formula & symmetry & system & functional & WF [eV] \\
\hline
CaSbF6 & R-3 & (10-10) surface, 8.7 Å film & SG4 & 5.90 \\